Calculated properties

r2SCAN, harmonic run on orthorhombic Ba3SrSn3Si (barium strontium tin silicide) (Amm2, #38) finished: lowest optical phonon frequency ω_opt(Γ) in r2SCAN (< 0 if imaginary) = 64 cm^-1, ω_max(Γ) (r2SCAN, no LO-TO splitting) = 251 cm^-1, ω_min at cell-doubling q-points (r2SCAN, negative if imaginary) = 31 cm^-1, max. imag. phonon freq. (r2SCAN, listed as negative, 0 if none) = 0 cm^-1, highest r2SCAN phonon frequency = 252 cm^-1, ⟨ω_ph⟩ (r2SCAN) = 100 cm^-1
r2SCAN run on monoclinic FrHBr2 (C2/m, #12) finished: calculated density = 4.67 g/cm^3, E_hull (compound itself excluded from the hull) = -22 meV atom⁻¹
anisotropic Eliashberg theory in r2SCAN run on trigonal Li2MgPb3 intermetallic (P-3m1, #164) finished: r2SCAN superconducting critical temperature from the anisotropic Eliashberg equations = 3.1 K
HSE06 run on rhombohedral BaSn(BO3)2 (R-3, #148) finished: computed band gap E_g = 5.72 eV
a calculation of effective masses (r2SCAN on HSE06's structure, without spin-orbit coupling) run on defect chalcopyrite mercury indium selenide finished: effective hole mass m_h* along the direction of smallest mass = 0.78 m0, effective hole mass m_h* along the direction of largest mass = 0.83 m0, separation ΔE between the top valence band and the next lower band at the hole band edge = 0.00 eV, smallest splitting between the lowest and next conduction bands near the conduction band minimum = 1.97 eV, smallest energy separation to the next band among states near the valence band maximum = 0.00 eV, direction-averaged effective mass of electrons or holes, whichever is heavier (r2SCAN) = 0.79 m0
DD-RSH-CAM with spin-orbit coupling run on tetragonal TiGeO4 (I-4, #82) finished: computed band gap E_g = 9.35 eV
r2SCAN+rVV10 run on rhombohedral KSnCl3 (potassium tin trichloride) (R3c, #161) finished: V/N = 30.6 Å³ per atom
r2SCAN run on KNa4(CN2)2(N3) (C2/m) finished: calculated density = 2.23 g/cm^3, cohesion energy = 4.32 eV/atom